Simulation summary

## RhCu2 intermetallic in P-3m1
BLYP results
remark: doubtful: it includes the strain energy of another functional's geometry
enthalpy of formation: 0.08 eV per atom

## ordered Cd0.25Hg0.5Zn0.25S (11-20) in P3m1, 10.1 Å thick
HSEsol results
ionisation energy: 6.32 eV

## In3GaAs3Sb in Pmm2, Ge substituting for As (next to 2 Ga and 2 In), 1 in 12
GGA-PBEsol results
remark: doubtful
substitutional energy: 0.85 eV

## YNiF5 (yttrium nickel fluoride) in C2/c
LDA+U results
remark: not the ground state; doubtful
me*: 3.71 m₀

## TiSnPtS6 (titanium tin platinum sulfide) in Cm
rVV10 results
harmonic average of the effective mass of holes over crystal directions: 0.731 m₀

## TiTaCo2 intermetallic in P4/mmm
HSE results
remark: doubtful: it includes the strain energy of another functional's geometry
enthalpy of formation: -0.02 eV per atom

## Hf2ZrTaSi2 (hafnium zirconium tantalum silicide) in Fmm2, Nb substitutional on Hf (Nb_Hf), 1 in every 12 substituted
PET-MAD-S 1.6 (machine-learned potential) results
substitutional energy: 0.22 eV

## Co2Pt2NiAl5 in Amm2
GGA-PBEsol results
magnetic moment per atom: 0.06 μB/atom

## Ba2HgSbBi (1 0 0) in Cmc21, 7.4 Å thick
SG4 results
ionisation energy: 3.50 eV

## AgTlS2 (silver thallium sulfide) in I-42d
GGA-PBEsol results
VRH shear modulus G: 14.45 GPa
E_VRH: 40.02 GPa
elastic modulus C11: 67.78 GPa
elastic modulus C12: 52.79 GPa
elastic modulus C13: 52.42 GPa
elastic modulus C33: 68.33 GPa

## Co4PtNi intermetallic in Pmm2, (1 1 0) face, 6.2 Å thick
GGA-PBEsol results
avg. NN distance rNN: 2.430 Å
film thickness (nucleus to nucleus): 4.287 Å
minimum interatomic distance: 2.385 Å

## ordered AlP0.625Sb0.375 in Amm2, neutral P vacancy defect (Vac_P) (site 1 of 4), supercell size: 32 atoms, reference: pure elements
GGA-PBEsol results
remark: doubtful
formation energy E_f: 3.88 eV

## Cd3Hg3S4Se2 in P3m1, neutral Cd vacancy defect (Vac_Cd) (next to 3 S and 1 Se), 36-atom simulation cell
HLE17 results
remark: doubtful: the moment doesn't fit the electron count, so bands are partly filled on this k-mesh
calculated largest spacing between adjacent energy levels near the Fermi level: 0.652 eV
calculated HOMO-LUMO gap: 0.000 eV

## ordered W0.75Mo0.25Ge0.5Si1.5 in C2/m, Al substitutional on Ge (Al_Ge), with 25% aluminum
GGA-PBEsol results
DOS near EF (about ±0.4 eV): 0.203 states/eV per atom

## Sr4Mg3Ag intermetallic in P4/mmm
HSE results
calculated bandgap: 0.00 eV

## ordered Mg0.2Hg0.4Zn0.4Se in I-4m2, Be substitutional on Mg (Be_Mg), 1 in every 5 substituted
r²SCAN results
substitutional energy: 1.17 eV

## WPd3 intermetallic, (100) thin film, ~9 Å slab cut parallel to {0001} of the hexagonal parent structure, with Au occupying the outermost Pd sites
HSE results
DOS near EF (about ±0.2 eV): 0.568 states/eV per atom

## Ti4C2AsSe in P-6m2, neutral interstitial Ti (Ti_i), supercell size: 32 atoms, reference: pure elements
GGA-PBEsol results
formation energy E_f: 3.39 eV

## RbGeVCl6 in P312, neutral interstitial Ge (Ge_i), 27-atom simulation cell
r²SCAN results
largest displacement magnitude among host-lattice atoms: 3.129 Å

## Si3C4 in Imm2, Ga substitutional on Si (Ga_Si) (site 6 of 6), with 8.33% gallium
GGA-PBEsol results
DOS near EF (about ±0.4 eV): 0.103 states/eV per atom

## TiV3 intermetallic in P4/nmm, (1 0 1) face, 8.7 Å thick
r²SCAN results
surface energy γ: 2.50 J/m2

## ordered LiTa0.5Nb0.5O3 in Pmm2
rev-vdW-DF2 results
calculated largest spacing between adjacent energy levels near the Fermi level: 1.890 eV
calculated HOMO-LUMO gap: 1.890 eV

## Pb2CdI6 (lead cadmium iodide) in P-31m, 2D sheet, 2-layer
HSE12 results
ionisation energy: 6.99 eV

## HfNi2Te3 in C2/m, (110) surface, 11.2 Å film
HSE12 results
calculated bandgap: 0.00 eV